Computed values

We ran GFN1-xTB (tight binding) on Mo1 Se4 W1 (space group P-6m2) (biaxial ε∥ = +4.5%, (0001) plane) and found that its strain energy per atom is 40.35 meV atom⁻¹ and its average in-plane stress (tensile positive) is 6.903 GPa.